Calculated properties

Within PBE+D3(BJ), CsRbLu$_{2}$Se$_{4}$ (P$\bar{1}$) (P-1 order) is found to have a calculated E$_{g}$ of 1.95 eV.